DFT results

Within r²SCAN+rVV10, a free-standing (011) film of 6 cation layers cut from polar orthorhombic (Pca21) Hf0.5Zr0.5O2 (polar axis c, Hf and Zr in alternate planes, bare) (remark: not checked against measurements; it may have no barrier to the lower form; only metastable) is found to have an average bond length d_avg in cation layer 1 counted from the face on the positive side of the polarization of 2.089 angstrom, an average bond length d_avg in cation layer 2 counted from the face on the positive side of the polarization of 2.130 angstrom, an average bond length d_avg in cation layer 3 counted from the face on the positive side of the polarization of 2.138 angstrom, an average bond length d_avg in cation layer 4 counted from the face on the positive side of the polarization of 2.130 angstrom, an average bond length d_avg in cation layer 5 counted from the face on the positive side of the polarization of 2.132 angstrom and an average bond length d_avg in cation layer 6 counted from the face on the positive side of the polarization of 2.082 angstrom. Within r²SCAN-D4//ωB97X-D3(BJ), the gas-phase dissociation MoCl2Br3 → MoClBr3 + Cl (remark: not checked against measurements) is found to have a BDE at 0 K of 2.01 eV.